InGaZnO₄ (amorphous, low density, 5.53 g/cm³), Ga atom (neighbours O at 1.81, 1.82 and 1.85 Å; nearest metal Zn at 3.15 Å; 1.86 Å from the defect) with the most spin in its sphere at an O vacancy (charge +1; the missing O was bonded to 1 In, 1 Ga and 1 Zn; nearest metals Ga at 1.9 Å, In at 2.1 Å, Zn at 2.7 Å, Zn at 2.8 Å and Zn at 3.4 Å); LAK on r2SCAN geometries (remark: a learned potential made the glass; it may ionize in a larger cell; this form is never the stable one in HSE06); s-projected atomic spin population (PAW sphere) 0.053 electrons; p-orbital spin population in the atom's PAW sphere 0.062 electrons; d component of the site-projected spin magnetisation (PAW sphere) 0.010 electrons